First-principles data

When a (101)-oriented surface of magnesium niobate (MgNb$_{2}$O$_{6}$) in No. 136 is calculated with DFT (r2SCAN), the surface energy per unit area is 1.21 J/m².

When the MoWSe$_{2}$S$_{2}$ (012) surface in No. 26 is calculated with r²SCAN+rVV10 (remark: may be polar), the surface energy per unit area is 1.25 J/m².

When the (11-23) surface of ThPt4Si in P6/mmm is calculated with DFT (PBEsol), the surface energy per unit area is 1.58 J/m².

When the IrRu$_{7}$O$_{16}$ (114) surface in No. 71 is calculated with DFT (r2SCAN), the surface energy per unit area is 1.63 J/m².

When the (111) surface of Ni3CuGe6 in I4/mmm (no spin) is calculated with DFT (r2SCAN), the surface energy per unit area is 0.69 J/m².

We ran DFT (r2SCAN) on the Ga$_{8}$CaSr$_{2}$ (114) surface in No. 71 and found that its surface energy per unit area is 0.81 J/m².

When the WK$_{2}$OF$_{6}$ (021) surface in No. 8 is calculated with r²SCAN+U+rVV10, the surface energy per unit area is 0.21 J/m².

We ran DFT (r2SCAN) on the Zn$_{4}$Pt (24$\bar{1}$) surface in No. 8 and found that its surface energy per unit area is 1.23 J/m².

When the SnCoMn (001) surface in No. 63 is calculated with DFT (r2SCAN), the surface energy per unit area is 1.32 J/m².

We ran r²SCAN+U on the NiCdO$_{3}$ (11$\bar{2}$0) surface in No. 148 (no spin) (remark: may be polar) and found that its surface energy per unit area is 1.34 J/m².

When the ZnScHo (112) surface in No. 62 is calculated with DFT (PBEsol), the surface energy per unit area is 1.36 J/m².

When the BiSnRb (001) surface in No. 122 is calculated with DFT (r2SCAN) (remark: may be polar), the surface energy per unit area is 0.26 J/m².

We ran DFT (r2SCAN) on the (001) surface of Th3PoO8 in Cm and found that its surface energy per unit area is 0.83 J/m².

We ran DFT (r2SCAN) on the BeLiP (10$\bar{1}$1) surface in No. 160 and found that its surface energy per unit area is 0.71 J/m².

We ran DFT (r2SCAN) on the GaMgLuO$_{4}$ (10$\bar{1}$4) surface in No. 160 and found that its surface energy per unit area is 1.47 J/m².

When a (10$\bar{1}$4)-oriented surface of cadmium titanium oxide (CdTiO$_{3}$) in No. 161 is calculated with DFT (r2SCAN) (remark: may be polar), the surface energy per unit area is 1.28 J/m².

When the alpha-arsenic selenide (010) surface is calculated with r²SCAN+rVV10, the surface energy per unit area is 0.18 J/m².

When the (221) surface of Ba8Au4AsP3 in Pm-3m is calculated with r²SCAN+rVV10, the surface energy per unit area is 0.70 J/m².

We ran DFT (r2SCAN) on the Bi$_{2}$YLi (103) surface in No. 129 and found that its surface energy per unit area is 0.62 J/m².

We ran r²SCAN+rVV10 on the GaBeAsTe (01$\bar{1}$8) surface in No. 160 and found that its surface energy per unit area is 0.74 J/m².

When the ZnSiSbAs (11$\bar{1}$) surface in No. 9 is calculated with DFT (r2SCAN) (remark: may be polar), the surface energy per unit area is 0.76 J/m².

We ran DFT (r2SCAN) on the (310) surface of Mn2GeN3 in Cmc21 and found that its surface energy per unit area is 1.39 J/m².

When the (211) surface of B2 LaMg in Pm-3m is calculated with DFT (r2SCAN) (remark: perhaps lowered by a distortion), the surface energy per unit area is 0.91 J/m².

We ran DFT (PBEsol) on the Nb$_{3}$HfC$_{4}$ (01$\bar{1}$2) surface in No. 164 and found that its surface energy per unit area is 2.58 J/m².

We ran DFT (r2SCAN) on the YSb$_{3}$Se$_{6}$ (001) surface in No. 14 and found that its surface energy per unit area is 0.18 J/m².

We ran DFT (r2SCAN) on the Ag$_{3}$NSeO$_{3}$ (0001) surface in No. 161 (remark: may be polar) and found that its surface energy per unit area is 0.63 J/m².

When a (21$\bar{3}$0)-oriented surface of yttrium scandate (YScO$_{3}$) in No. 185 is calculated with DFT (r2SCAN), the surface energy per unit area is 1.28 J/m².

We ran DFT (r2SCAN) on the (110) surface of Sr3Ta2O8 in C2/c and found that its surface energy per unit area is 0.61 J/m².

We ran DFT (r2SCAN) on the RuAsTe (11$\bar{1}$) surface in No. 14 and found that its surface energy per unit area is 1.20 J/m².

We ran r²SCAN+rVV10 on the CdBeAs$_{4}$ (001) surface in No. 7 and found that its surface energy per unit area is 0.60 J/m².

When the Ba$_{2}$MgB$_{2}$O$_{6}$ (0001) surface in No. 166 is calculated with DFT (r2SCAN), the surface energy per unit area is 0.44 J/m².

We ran r²SCAN+rVV10 on the chalcopyrite zinc germanium arsenide (101) surface and found that its surface energy per unit area is 0.89 J/m².